Simulation summary

When ZrRh2Ag (space group P4/mmm, No. 123) is calculated with DFT-PBEsol, the elastic constant C13 is 166.9 GPa, the elastic constant C33 is 282.9 GPa, the elastic constant C44 is 116.6 GPa, the Poisson's ratio (Voigt–Reuss–Hill average) is 0.305, the longitudinal wave velocity of the polycrystalline aggregate is 5.440 km s⁻¹ and the transverse wave speed c_T in a polycrystalline solid is 2.880 km s⁻¹.
When Pb7S2SeTe4 (space group R3m, No. 160) is calculated with DFT-PBEsol, the elastic constant C13 is 38.69 GPa, the elastic constant C33 is 69.72 GPa, the elastic constant C44 is 46.63 GPa, the Poisson's ratio (Voigt–Reuss–Hill average) is 0.260, the longitudinal wave velocity of the polycrystalline aggregate is 3.262 km s⁻¹ and the transverse wave speed c_T in a polycrystalline solid is 1.858 km s⁻¹.
When NbVPt2 (space group P4/mmm, No. 123) is calculated with DFT-PBEsol, the elastic constant C13 is 176.5 GPa, the elastic constant C33 is 447.1 GPa, the elastic constant C44 is 169.8 GPa, the Poisson's ratio (Voigt–Reuss–Hill average) is 0.271, the longitudinal wave velocity of the polycrystalline aggregate is 5.492 km s⁻¹ and the transverse wave speed c_T in a polycrystalline solid is 3.076 km s⁻¹.
When BaGaPO (space group P3m1, No. 156) is calculated with DFT-PBEsol, the elastic constant C13 is 44.52 GPa, the elastic constant C33 is 93.46 GPa, the elastic constant C44 is 32.90 GPa, the Poisson's ratio (Voigt–Reuss–Hill average) is 0.297, the longitudinal wave velocity of the polycrystalline aggregate is 4.668 km s⁻¹ and the transverse wave speed c_T in a polycrystalline solid is 2.507 km s⁻¹.
When TaRh2Ga (space group I4/mmm) is calculated with DFT-PBEsol, the elastic constant C13 is 196.4 GPa, the elastic constant C33 is 378.4 GPa, the elastic constant C44 is 84.27 GPa, the ħω_p,c is 4.558 eV, the directionally averaged resistivity–mean free path product is 24.64 10⁻¹⁶ Ω m² and the bulk resistivity × MFP, c direction is 13.49 10⁻¹⁶ Ω m².
When LuCuO2 (space group P63/mmc) is calculated with DFT (LDA), the elastic constant C13 is 116.3 GPa, the elastic constant C33 is 351.3 GPa, the elastic constant C44 is 12.80 GPa and the Poisson's ratio (Voigt–Reuss–Hill average) is 0.384.
When BaSnWO6 (space group P312, No. 149) is calculated with DFT (LDA), the elastic constant C13 is 56.88 GPa, the elastic constant C33 is 87.54 GPa, the elastic constant C44 is 36.05 GPa, the Poisson's ratio (Voigt–Reuss–Hill average) is 0.331, the longitudinal wave velocity of the polycrystalline aggregate is 4.652 km s⁻¹ and the transverse wave speed c_T in a polycrystalline solid is 2.337 km s⁻¹.
We ran hybrid DFT (HSE06) on NbNiSi2 (space group P4/nmm) and found that its elastic constant C13 is 119.5 GPa, its elastic constant C33 is 299.5 GPa, its elastic constant C44 is 156.1 GPa, its maximum local spin moment is 0.547 μ_B, its Poisson's ratio (Voigt–Reuss–Hill average) is 0.219 and its longitudinal wave velocity of the polycrystalline aggregate is 7.589 km s⁻¹.
We ran optB88-vdW on ordered LiBa0.5Ca0.5As (space group P-3m1, No. 164) and found that its elastic constant C13 is 24.10 GPa, its elastic constant C33 is 67.18 GPa, its elastic constant C44 is 35.60 GPa, its Poisson's ratio (Voigt–Reuss–Hill average) is 0.192, its longitudinal wave velocity of the polycrystalline aggregate is 4.711 km s⁻¹ and its transverse wave speed c_T in a polycrystalline solid is 2.910 km s⁻¹.
We ran hybrid DFT (HSE06) on TiNbMoZn (space group P4mm, No. 99) and found that its elastic constant C13 is 105.2 GPa, its elastic constant C33 is 221.2 GPa, its elastic constant C44 is 21.63 GPa, its Poisson's ratio (Voigt–Reuss–Hill average) is 0.392, its longitudinal wave velocity of the polycrystalline aggregate is 5.167 km s⁻¹ and its transverse wave speed c_T in a polycrystalline solid is 2.175 km s⁻¹.
When ordered Mg0.5Cd0.5PtO3 (space group R3, No. 146) is calculated with DFT-PBEsol, the elastic constant C13 is 151.1 GPa, the elastic constant C33 is 188.9 GPa, the elastic constant C44 is 104.2 GPa, the Poisson's ratio (Voigt–Reuss–Hill average) is 0.327, the longitudinal wave velocity of the polycrystalline aggregate is 5.536 km s⁻¹ and the transverse wave speed c_T in a polycrystalline solid is 2.809 km s⁻¹.
When Hf2ZnIn (space group P4/mmm, No. 123) is calculated with DFT-PBEsol, the elastic constant C13 is 87.72 GPa, the elastic constant C33 is 160.8 GPa, the elastic constant C44 is 76.03 GPa, the Drude plasma energy ħω_p averaged over directions is 4.390 eV, the ω_p (basal plane) is 5.056 eV and the directionally averaged resistivity–mean free path product is 11.72 10⁻¹⁶ Ω m².
When ordered Na0.5Li0.5SnF3 (space group R3, No. 146) is calculated with DFT-PBEsol, the elastic constant C13 is 6.42 GPa, the elastic constant C33 is 20.04 GPa, the elastic constant C44 is 6.65 GPa, the Poisson's ratio (Voigt–Reuss–Hill average) is 0.325, the longitudinal wave velocity of the polycrystalline aggregate is 2.550 km s⁻¹ and the transverse wave speed c_T in a polycrystalline solid is 1.298 km s⁻¹.
When SrCaOTe (space group P63mc, No. 186) is calculated with hybrid DFT (HSE06), the elastic constant C13 is 31.38 GPa, the elastic constant C33 is 76.36 GPa, the elastic constant C44 is 24.46 GPa, the Poisson's ratio (Voigt–Reuss–Hill average) is 0.311, the longitudinal wave velocity of the polycrystalline aggregate is 4.052 km s⁻¹ and the transverse wave speed c_T in a polycrystalline solid is 2.122 km s⁻¹.
When Al2GeS (space group I-42d, No. 122) is calculated with SG4, the elastic constant C13 is 52.68 GPa, the elastic constant C33 is 101.1 GPa, the elastic constant C44 is 41.29 GPa, the Poisson's ratio (Voigt–Reuss–Hill average) is 0.300, the longitudinal wave velocity of the polycrystalline aggregate is 5.998 km s⁻¹ and the transverse wave speed c_T in a polycrystalline solid is 3.208 km s⁻¹.
When Mn2GaB6 (space group R-3m, No. 166) is calculated with DFT-PBEsol, the elastic constant C13 is 88.02 GPa, the elastic constant C33 is 301.2 GPa, the elastic constant C44 is 43.15 GPa, the maximum local spin moment is 2.328 μ_B, the Poisson's ratio (Voigt–Reuss–Hill average) is 0.312 and the longitudinal wave velocity of the polycrystalline aggregate is 7.660 km s⁻¹.
When Li2BaTe2 (space group P-3m1, No. 164) is calculated with DFT-PBEsol, the elastic constant C13 is 19.09 GPa, the elastic constant C33 is 56.39 GPa, the elastic constant C44 is 19.12 GPa, the Poisson's ratio (Voigt–Reuss–Hill average) is 0.249, the longitudinal wave velocity of the polycrystalline aggregate is 3.409 km s⁻¹ and the transverse wave speed c_T in a polycrystalline solid is 1.971 km s⁻¹.
We ran rVV10 on ThOHCl (space group R-3m) and found that its elastic constant C13 is 15.98 GPa, its elastic constant C33 is 47.99 GPa, its elastic constant C44 is 13.27 GPa and its Poisson's ratio (Voigt–Reuss–Hill average) is 0.247.
We ran DFT-PBEsol on ordered GaP0.2As0.8 (space group I-4, No. 82) and found that its elastic constant C13 is 51.28 GPa, its elastic constant C33 is 114.4 GPa, its elastic constant C44 is 57.34 GPa, its Poisson's ratio (Voigt–Reuss–Hill average) is 0.242, its calculated Vickers hardness (empirical relation) is 6.813 GPa and its longitudinal wave velocity of the polycrystalline aggregate is 5.095 km s⁻¹.
We ran DFT-PBEsol on BaSr2Y (space group P4/mmm) and found that its elastic constant C13 is 13.12 GPa, its elastic constant C33 is 15.99 GPa, its elastic constant C44 is 15.01 GPa, its Drude plasma energy ħω_p averaged over directions is 1.991 eV, its ω_p (basal plane) is 2.205 eV and its ħω_p,c is 1.472 eV.
We ran DFT-PBEsol on CaNi2Cd (space group R-3m, No. 166) and found that its elastic constant C13 is 17.28 GPa, its elastic constant C33 is 73.92 GPa, its elastic constant C44 is 15.32 GPa, its Poisson's ratio (Voigt–Reuss–Hill average) is 0.311, its longitudinal wave velocity of the polycrystalline aggregate is 4.094 km s⁻¹ and its transverse wave speed c_T in a polycrystalline solid is 2.143 km s⁻¹.
We ran DFT-PBEsol on AlYO3 (space group R-3, No. 148) and found that its elastic constant C13 is 104.9 GPa, its elastic constant C33 is 276.7 GPa, its elastic constant C44 is 78.26 GPa, its Poisson's ratio (Voigt–Reuss–Hill average) is 0.327, its longitudinal wave velocity of the polycrystalline aggregate is 7.490 km s⁻¹ and its transverse wave speed c_T in a polycrystalline solid is 3.802 km s⁻¹. In the lab, AlYO3 (perovskite structure, Pnma) shows a longitudinal speed of sound of 8.12 km/s (polycrystal) and a transverse speed of sound of 4.57 km/s (polycrystal).
When Fe3MgSn2 (space group P6/mmm, No. 191) is calculated with DFT-PBEsol, the elastic constant C13 is 53.81 GPa, the elastic constant C33 is 246.3 GPa, the elastic constant C44 is 55.42 GPa, the maximum local spin moment is 1.902 μ_B, the Poisson's ratio (Voigt–Reuss–Hill average) is 0.280 and the longitudinal wave velocity of the polycrystalline aggregate is 5.197 km s⁻¹.
We ran DFT-PBEsol on Sc2O2Se (space group P-3m1, No. 164) and found that its elastic constant C13 is 88.77 GPa, its elastic constant C33 is 239.0 GPa, its elastic constant C44 is 89.99 GPa, its Poisson's ratio (Voigt–Reuss–Hill average) is 0.269, its longitudinal wave velocity of the polycrystalline aggregate is 7.056 km s⁻¹ and its transverse wave speed c_T in a polycrystalline solid is 3.968 km s⁻¹.